DFT results

formula	symmetry	case	method	remark	result
Mg5S4Te	I4/m	-	PBEsol	doubtful	me* 0.31 mₑ
PdIrRu	P3m1	-	rev-vdW-DF2	-	density of states within about 0.2 eV of the Fermi energy 1.081 states/eV per atom
EuLaI4	C2/c	Cl substituting for I (site 2 of 2), 1 in 16	SevenNet-l3i5 (machine-learned potential)	-	substitution energy -0.9 eV
Mn2BaPAs	I4mm	Al replacing Mn (Al_Mn), 1-in-10 replacement	r²SCAN	doubtful: the cells may be in different spin or electronic states, so their differences needn't come from the stated change	density of states within about 0.4 eV of the Fermi energy 0.508 states/eV per atom